Benchmark for Ba2PBr (R-3m)

### Lattice constant a
| source | value | notes |
|---|---|---|
| PBEsol | 4.638 Å | calculated |
| HSE06 | 4.687 Å | calculated |
| measured | 4.67 Å | anti-α-NaFeO2 type |

### Density
| source | value | notes |
|---|---|---|
| PBEsol | 4.42 g/cm³ | calculated |
| r2SCAN | 4.25 g/cm³ | calculated |
| HSE06 | 4.26 g/cm³ | calculated |
| r2SCAN+rVV10 | 4.35 g/cm³ | calculated |
| measured | 4.33 g/cm³ | anti-α-NaFeO2 type |

### Lattice constant c
| source | value | notes |
|---|---|---|
| PBEsol | 23.33 Å | calculated |
| measured | 23.38 Å | anti-α-NaFeO2 type |